First-principles data

a-InGaZnO₄ model prepared by cooling at 270 K/ps, H atom (neighbours Zn at 1.79 Å (which has 4 O); nearest O at 2.00 and 2.31 Å) with the most spin in its sphere at interstitial H (charge 0; as H on metal; nearest metals Zn at 1.8 Å, Ga at 2.3 Å, Zn at 2.4 Å, Ga at 2.5 Å and Ga at 3.3 Å) by HSE06 on r2SCAN geometries (remark: a learned potential made the glass; the structure isn't a minimum in HSE06; this form is never the stable one in HSE06) -> site-projected s spin magnetisation (PAW sphere) 0.277 electrons